First-principles data

At the RPBE level, the vacancy-mediated Ta self-diffusion jump in Al3Ta (space group #139) (D0_22 structure, jump vector (0, -1, 0) in fractional coordinates, jump length 3.84 Å) (remark: not checked against measurements; another atom leaves its site on the way) shows a migration barrier of 7.08 eV.